Q: What does r2SCAN+rVV10//rev-vdW-DF2 give for the reaction Ru(hfac)2(CO)2* → Ru(CF3C(O)CC(CF3)O)(hfac)(CO)2* + H* on Ru(0001) precovered with 5.0 O per nm² (1.59 nm² cell, hfac: hexafluoroacetylacetonate) (remark: the same calculation in rev-vdW-DF2 missed its lab check on clean surfaces' barriers; the barrier may be too high, as the path starts above the reactants' lowest state)?
A: The activation barrier from the adsorbed reactant is 1.27 eV and the energy of the transition state less that on the clean surface, both relative to the gas is 1.29 eV.

Q: What does optB88-vdW//rev-vdW-DF2 give for the dissociation of adsorbed CH2C(O)CHC(CH)O into adsorbed CHC(O)CHC(CH)O and H on Ir(100) (remark: the same calculation in rev-vdW-DF2 missed its lab check)?
A: The activation barrier from the adsorbed reactant is 0.66 eV.